Computed values

Within r²SCAN+rVV10, the neutral V(Br) defect in AuBr3 (gold(III) bromide) in P2_1/c, No. 14 is found to have a change of the net moment by a vacancy of 1 μB. I3In2Tl in Cmcm, No. 63 was studied in r²SCAN+rVV10, where its shear modulus equals 10 GPa and its Young's modulus equals 25 GPa. AuCu8Hg4Se8Si3Te8 in C2, No. 5 was studied in r²SCAN+rVV10, where its density equals 6.75 g/cm³, its cohesive energy equals 3.17 eV/atom and its states at Fermi level equals 0.32 per eV per atom. Within DFT-PBEsol, NdScSi in I4/mmm (remark: 4f moments left out; the magnetic order is undecided) is found to have a magnetic moment of 0.19 μB/atom. Within r²SCAN+rVV10, ilmenite O3SnTi is found to have a density of 4.69 g/cm³, an energy above competing phases of 24 meV/atom and a cohesive energy of 5.95 eV/atom. Au3Ga2Sr2 in Cmcm, No. 63 was studied in DFT (r2SCAN), where its formation energy equals -0.70 eV/atom. Within DFT (r2SCAN), Cu4Li5P6 in Immm, No. 71 is found to have a volume of 14.1 Å³/atom. MoRh2 in Cmcm, No. 63 was studied in DFT (r2SCAN), where its bulk modulus equals 292 GPa.